Computed values

formula, system, functional, remark, Ga 2p3/2 binding energy shift relative to the substrate peak [eV]
bare amorphous InGaZnO4, "surface Ga atom (bonded to 3 O, and to F of the adsorbate; 1.6 Å below the adsorbate-free surface's top heavy atom) beside reacted F2 (split into F (on Ga and Zn) and F (on Zn)), coverage 0.86 per nm²", HSE06 ΔSCF on r2SCAN+rVV10 geometries, "its lab check passed, but had no case like this; one small patch, and a learned potential made the glass; other products may be lower", 0.02